## Mo(110) with one threefold-site O atom per two top-layer Mo atoms (2×1 periodicity), surface Mo atom (bonded to 14 Mo, and to N of the adsorbate; 3.3 Å below the adsorbate-free surface's top heavy atom) beside reacted NF3 (split into N (on Mo) and 3 × F (on Mo)), adsorption density 0.89 nm⁻²
r2SCAN on r2SCAN+rVV10 geometries results
remark: other products may be lower
ground-state partial charge on Mo from Bader analysis: 0.26 e
Bader charge of Mo with the core hole (hole charge included): -0.23 e